Calculated properties

At the a mean-field microkinetic model on RPBE//rev-vdW-DF2 (worse than guessing on published processes) level, thermal ALD of NbSi2 on Si-terminated NbSi2(10-12) from NbCp(CO)4, then SiH2I2 (doses: 10 Pa for 2 s then 100 Pa for 10 s, with 5 s purges) (remark: this model missed its lab check; the model has no sink for the precursor's carbon, so any that stays limits growth; saturation is unsure, as dense layers rebuild the surface; no growth of NbSi2; that may be false, as this functional puts deposition too far uphill) shows a net Nb gain per ALD cycle at a substrate temperature of 100 °C of 0.00 atoms/nm², a net Si gain per ALD cycle at a substrate temperature of 100 °C of 0.00 atoms/nm², a net Nb gain per ALD cycle at a substrate temperature of 200 °C of -0.024 atoms/nm², a net Si gain per ALD cycle at a substrate temperature of 200 °C of -0.048 atoms/nm², a net Nb gain per ALD cycle at a substrate temperature of 300 °C of 0.00 atoms/nm² and a net Si gain per ALD cycle at a substrate temperature of 300 °C of 0.00 atoms/nm².